Calculated properties

OH-terminated amorphous SiO2 (4.1 OH nm⁻²), reaction [C11H19O2]* + HfCp(NMe2)3 → NMe2* + [C11H19O2]Hf(C5H5)(NMe2)2 (HfCp(NMe2)3 = (cyclopentadienyl)tris(dimethylamido)hafnium) at a full inhibitor layer of 2,2,6,6-tetramethyl-3,5-heptanedione (enol) (bound by Hthd + OH* → C11H19O2* + H2O; 1.4 per nm²), surface cell area 1.45 nm², p = 10 Pa / transition-state theory on ωB97M-V//r2SCAN+rVV10 (remark: not checked against measurements; from a constrained structure, not a true saddle; one patch of a glass that a learned potential made; the final products' energy is unknown; the reference layer relaxed to a lower form; the slab has a lower form; with estimated vibrations) / base-10 logarithm of the per-site net rate in s⁻¹ at 150 °C, assuming no competing reactions -44.2 / base-10 logarithm of the per-site net rate in s⁻¹ at 250 °C, assuming no competing reactions -36.8 / base-10 logarithm of the per-site net rate in s⁻¹ at 350 °C, assuming no competing reactions -31.8